Computed values

crystal & space group & method & calculated Eg^dir [eV] \\
\hline
BeZnHg₃Te₅ & Pm & HSE06 & 0.785 \\